Calculations on a (110)-oriented zinc-blende boron nitride surface (BN-terminated, with BN beneath, from the bulk band edges) with HSE06 yield an IP of 7.82 eV.

With r2SCAN with HSE06 band edges, we obtain for a Ho dopant on an Y site in scheelite yttrium niobate (in the growth environment that most promotes this defect) (remark: further charges may be stable) a midgap formation energy of 0.14 eV.